CuLiO4Sr2 (space group P4/mmm, tetragonal), on the lattice of LiSr2AgO4 | vdW-DF2 | elastic constant C44 31.41 GPa | Poisson's ratio (Hill average) 0.337 | longitudinal speed of sound in a polycrystal 4.833 km/s | transverse speed of sound in a polycrystal 2.397 km/s | elastic Debye temperature 325.1 K
Ba2CdO6Ru (space group Fm-3m, cubic) | DFT-PBEsol | elastic constant C44 44.68 GPa | largest spin moment on one atom 1.052 μB | Poisson's ratio (Hill average) 0.326 | longitudinal speed of sound in a polycrystal 5.383 km/s | transverse speed of sound in a polycrystal 2.733 km/s | elastic Debye temperature 378.0 K
La3RhS2 (space group I4/mmm) | PET-OMat-S (machine-learned potential) | elastic constant C44 23.10 GPa | Poisson's ratio (Hill average) 0.320 | longitudinal speed of sound in a polycrystal 4.267 km/s | transverse speed of sound in a polycrystal 2.196 km/s | elastic Debye temperature 247.4 K
Mg2Pt3Si (space group R-3m, rhombohedral) | PET-OMat-S (machine-learned potential) | elastic constant C44 47.03 GPa | Poisson's ratio (Hill average) 0.298 | longitudinal speed of sound in a polycrystal 4.622 km/s | transverse speed of sound in a polycrystal 2.477 km/s | elastic Debye temperature 324.6 K
Fe2Co2Si (space group R-3m) | PET-OMat-S (machine-learned potential) | elastic constant C44 81.50 GPa | Poisson's ratio (Hill average) 0.300 | longitudinal speed of sound in a polycrystal 6.323 km/s | transverse speed of sound in a polycrystal 3.378 km/s | elastic Debye temperature 503.6 K
NiAs-type AlAs (space group P63/mmc) | MACE-MPA-0 (machine-learned potential) | elastic constant C44 36.91 GPa | Poisson's ratio (Hill average) 0.313 | longitudinal speed of sound in a polycrystal 5.290 km/s | transverse speed of sound in a polycrystal 2.762 km/s | elastic Debye temperature 347.5 K; vs experimental value: AlAs (F-43m): longitudinal speed of sound 5.7 km/s (approximate, derived from GaAs/AlAs superlattice line frequencies with elastic model, along growth axis, Raman folded acoustic phonons); AlAs (sphalerite, F-43m): Debye temperature 417 K; AlAs (zincblende, F-43m): Poisson's ratio 0.3
Mg4Pd3Au (space group R-3m) | PET-MAD-S 1.6 (machine-learned potential) | elastic constant C44 23.60 GPa | Poisson's ratio (Hill average) 0.372 | longitudinal speed of sound in a polycrystal 3.948 km/s | transverse speed of sound in a polycrystal 1.781 km/s | elastic Debye temperature 236.7 K
Mg4MnSe4Te (space group I-4, tetragonal) | PET-OMat-S (machine-learned potential) | elastic constant C44 20.45 GPa | Poisson's ratio (Hill average) 0.352 | longitudinal speed of sound in a polycrystal 4.182 km/s | transverse speed of sound in a polycrystal 1.996 km/s | elastic Debye temperature 220.2 K